Compound & Space group & System & Functional & Remark & Result \\
\hline
VMg3Se4 & P-43m, No. 215 & - & vdW-DF-cx & - & total magnetic moment per atom 0.38 μB per atom \\
Mg3Au3Ge & R-3m & - & PET-MAD-S 1.6 (machine-learned potential) & - & Hill-averaged shear modulus G_H 23.04 GPa; Young's modulus (Voigt–Reuss–Hill average) 62.52 GPa; second-order elastic constant C11 110.2 GPa; second-order elastic constant C12 64.50 GPa; second-order elastic constant C13 44.74 GPa; second-order elastic constant C33 126.3 GPa \\
ZrSe & Pnma, No. 62 & same cell size and shape as TiSe & HSE12 & - & average DOS within approximately ±0.4 eV of the Fermi level 0.231 states/eV per atom \\
Pb2GeSi & P3m1 & - & r²SCAN & - & crystallographic density D_x 7.174 g/cm³; average nearest-neighbour interatomic distance 2.673 Å; unit cell dimension a 4.001 Å; lattice constant c 17.20 Å; mean distance between the lead site and the 4 closest atoms 3.040 Å \\
W3Te5Se & Cm, No. 8 & same cell size and shape as W3Te5S & HSE & - & calculated lowest direct bandgap 1.624 eV \\
CsHO & Cmc21, No. 36 & +3% (001) biaxial strain, out-of-plane dimension fixed & HSE & doubtful: the cell isn't fully relaxed & calculated E_gap 5.01 eV \\
BaCo2F6 & P-31m & +2.4% uniaxial strain along [11-20], other dimensions held & GGA-PBEsol & - & total magnetic moment per atom 0.67 μB per atom \\
Nb3MoRu2 & P4/mmm, No. 123 & - & r²SCAN & - & unit cell dimension a 3.187 Å; lattice constant c 9.504 Å; crystallographic density D_x 9.920 g/cm³; average nearest-neighbour interatomic distance 2.730 Å \\
MgIrGa & I4mm, No. 107 & biaxial ε_∥ = +2%, (001) plane & GGA-PBEsol & - & frequency of the lowest Γ-point optical mode (negative values denote imaginary frequencies) 157.6 cm⁻¹ \\
Ga2NAs & P-4m2, No. 115 & +4.5% [110]/[001] shear strain & HSE & - & calculated E_gap 0.55 eV \\
BaSWO6 & P3, No. 143 & - & PET-OMAD-S+D3(BJ) (machine-learned potential) & - & V/N 14.9 A^3/atom \\
PtP2 & C2/c, No. 15 & - & LDA & doubtful: it includes the strain energy of another functional's geometry & formation energy -0.64 eV/atom \\
Rb4AgH5 & R-3m & - & HSE & - & m_e* 0.58 m0 \\
Cu2ZnGeSe2STe & P1, No. 1 & - & GAM & - & average DOS within approximately ±0.4 eV of the Fermi level 0.146 states/eV per atom; energy of mixing ΔE_mix (reference states: Cu2ZnGeS3Te and Cu2ZnGeSe3Te, both in space group Cm) 4.554 meV atom⁻¹ \\
Al3P2As & P3m1, No. 156 & - & PET-OMat-S (machine-learned potential) & - & second-order elastic constant C44 38.89 GPa; Poisson's ratio (Hill) 0.258; empirically predicted hardness H_V 6.664 GPa; longitudinal sound velocity v_l (polycrystalline) 6.988 km/s; transverse acoustic velocity v_T in polycrystalline form 3.988 km/s; Debye temperature derived from elastic moduli 472.9 K \\
Y4Rh4Pb3Si & I4mm, No. 107 & - & GGA-PBEsol & - & longitudinal sound velocity v_l (polycrystalline) 3.840 km/s; transverse acoustic velocity v_T in polycrystalline form 1.971 km/s; Debye temperature derived from elastic moduli 236.4 K \\
PtRh2 & Cmcm, No. 63 & - & r²SCAN & - & crystallographic density D_x 15.51 g/cm³; average nearest-neighbour interatomic distance 2.700 Å; unit cell dimension a 8.137 Å; lattice parameter b 4.695 Å; lattice constant c 4.495 Å; mean distance between the rhodium site and the 12 closest atoms 2.723 Å \\
AuAlS2 & R-3m & - & AFQMC & - & cohesive energy E_c 4.183 eV/atom \\
TaAu & Pm-3m, No. 221 & (1,1) superlattice & rMS-RPBEl & - & V/N 17.5 A^3/atom \\
Al4P2AsSb & R3m & - & r²SCAN & without LO-TO splitting & maximum zone-center phonon frequency (no LO-TO splitting) 453 cm⁻¹ \\
Sn3Ge & Fm-3m & - & HSE & - & formation energy 0.28 eV/atom \\
MgRu2Ge2 & I4/mmm, No. 139 & - & HSE & - & V/N 16.8 A^3/atom \\
YAlO3 perovskite & - & pressure: 6 GPa & r²SCAN+rVV10 & - & calculated lowest direct bandgap 6.280 eV \\
LaPtGa2Al & Imm2, No. 44 & - & HSE & - & average DOS within approximately ±0.2 eV of the Fermi level 0.375 states/eV per atom \\
YP5 & P21/m, No. 11 & - & MACE-MPA-0 (machine-learned potential) & - & frequency of the lowest Γ-point optical mode (negative values denote imaginary frequencies) 88.77 cm⁻¹ \\
Ti6O & P-31m & +1% biaxial strain in the (11-20) plane & GFN1-xTB (tight binding) & without LO-TO splitting & maximum zone-center phonon frequency (no LO-TO splitting) 310 cm⁻¹ \\
Sn2PtS3Se3 & P3m1, No. 156 & - & r²SCAN+rVV10 & - & formation energy -0.49 eV/atom \\
TlBi & P4/mmm, No. 123 & - & GGA-PBEsol & - & average DOS within approximately ±0.4 eV of the Fermi level 0.505 states/eV per atom; maximum phonon frequency at Γ (simulation cell) 70.55 cm⁻¹ \\
Pd4AuIn & C2/m, No. 12 & - & GGA-PBEsol & - & frequency of the lowest Γ-point optical mode (negative values denote imaginary frequencies) 98.99 cm⁻¹ \\
Rb2ZrClI3Br2 & Cm, No. 8 & - & PET-MAD-S 1.6 (machine-learned potential) & - & V/N 38.5 A^3/atom \\
half-Heusler NbIrGe & - & - & r²SCAN & - & incompressibility 207 GPa \\
CaNiAu & Imma, No. 74 & - & MS-PBEl & - & average DOS within approximately ±0.2 eV of the Fermi level 0.481 states/eV per atom \\